tetragonal V2Ru3Pt (I4_1/amd, no. 141) | r²SCAN | reflection dip wavelength λ_dip: 520 nm | reflectance R(λ_dip): 65 %
orthorhombic NiAl2Si2 (Immm, no. 71) | r²SCAN | reflection dip wavelength λ_dip: 700 nm | reflectance R(λ_dip): 51 %
monoclinic Sr2Ir2Si2B (C2/m, no. 12) | r²SCAN | reflection dip wavelength λ_dip: 480 nm | reflectance R(λ_dip): 35 %
BaCu9Ge4 (I4/mcm) | r²SCAN | reflection dip wavelength λ_dip: 700 nm | reflectance R(λ_dip): 60 %
orthorhombic Sc6Rh5Zn (Immm, no. 71) | r²SCAN | reflection dip wavelength λ_dip: 480 nm | reflectance R(λ_dip): 30 %
Y2RhPt3Ge4 (P-4m2) | r²SCAN | reflection dip wavelength λ_dip: 470 nm | reflectance R(λ_dip): 40 %
cubic Sr3Pd4In4 (I-43m, no. 217) | r²SCAN | reflection dip wavelength λ_dip: 570 nm | reflectance R(λ_dip): 42 %
monoclinic Ca2Ru2B2C (C2/m, no. 12) | r²SCAN | reflection dip wavelength λ_dip: 620 nm | reflectance R(λ_dip): 36 %
TbB4 (P4/mbm) | r²SCAN | reflection dip wavelength λ_dip: 520 nm | reflectance R(λ_dip): 30 %
tetragonal Y2Pt9Bi (P4/mmm, no. 123) | r²SCAN | reflection dip wavelength λ_dip: 540 nm | reflectance R(λ_dip): 53 %
hexagonal Zr4AlPN2 (P-6m2, no. 187) | r²SCAN | reflection dip wavelength λ_dip: 650 nm | reflectance R(λ_dip): 52 %
orthorhombic W2RhIr (Pmmm, no. 47) | r²SCAN | reflection dip wavelength λ_dip: 390 nm | reflectance R(λ_dip): 56 %
cubic LaPd7 (Fm-3m, no. 225) | r²SCAN | reflection dip wavelength λ_dip: 440 nm | reflectance R(λ_dip): 40 %
tetragonal CaHfBi (P4/nmm, no. 129) | r2SCAN+rVV10 | reflection dip wavelength λ_dip: 530 nm | reflectance R(λ_dip): 32 %
orthorhombic ordered ScSb0.75P0.25 (Cmmm, no. 65) | r²SCAN | reflection dip wavelength λ_dip: 580 nm | reflectance R(λ_dip): 39 %
tetragonal Ni2Sc3B2N3 (I4/mmm, no. 139) | r²SCAN | reflection dip wavelength λ_dip: 650 nm | reflectance R(λ_dip): 24 %